First-principles data

crystal & space group & system & method & result \\
\hline
Sr2Pt2GaAl & Ibam & - & DFT (r2SCAN) & perceptual lightness L* 80; colour parameter a* 0.00; b* (CIELAB color) 4; metric chroma C*ab 4 \\
cubic iron scandium sulfide (FeSc2S4) & Fd-3m & - & DFT (r2SCAN) & mean combined spin moment of each Fe atom and the polarization it induces 3.97 Bohr magnetons \\
triclinic rubidium thallium titanium iodide (Rb2TlTiI6) & P-1 & - & r2SCAN+U+rVV10 & energy above the convex hull 24 meV/atom; mass density 4.59 g/cm3; E_form (SOC) -1.151 eV per atom \\
C12H12BiBr3N2 & P-1 & - & r2SCAN+rVV10 & conduction-band density-of-states effective mass 2.1 mₑ; effective DOS Nc (T = 300 K) 7.4e+19 per cm³; splitting between the lowest and second-lowest conduction bands 0.06 eV; effective hole mass 5.9 mₑ; density of states effective mass of holes 5.0 mₑ; Nv at room temperature 2.8e+20 per cm³ \\
Ca3NiIn3Sn2 & P-62m & 119Sn Mössbauer spectrum & DFT (r2SCAN) & Sn isomer shift relative to CaSnO3 or SnO2 1.98 mm/s; quadrupolar splitting for Sn 1.85 mm/s; principal component of the electric field gradient at the tin site -22.3 ×10²¹ V/m²; EFG asymmetry parameter η at the Sn site 0.00 \\
Cu3TaTeSe3 & R3m & - & DFT (r2SCAN) & energy offset between the first and second valence bands 0.00 eV \\
orthorhombic strontium tungsten nitride (Sr3WN4) & Pmn2_1 & - & GW (G0W0@r2SCAN) & computed band gap 3.3 eV \\
orthorhombic Cs2Al2As2O7 & Imm2 & - & DFT (r2SCAN) & average electron effective mass 0.99 mₑ \\